DFT results

| crystal | space group | system | theory | result |
|---|---|---|---|---|
| trigonal S | P3221, trigonal | uniaxial strain ε = -0.75% along [0001] | HSE06+D3 | calculated direct band gap 3.696 eV; strain energy per atom 0.616 meV/atom; uniaxial stress σ (positive in tension) -0.965 GPa |
| Ga2AlTe3 | C2/m | +2.4% uniaxial strain along [010] | HSE06+D3(BJ) | calculated direct band gap 1.758 eV |
| Ti2Zr3S4Se6 | P3m1 | - | TASK | calculated direct band gap 0.148 eV |
| MgHg2Cd2S5 | Imm2 | - | DD-PBE0 | calculated direct band gap 1.603 eV |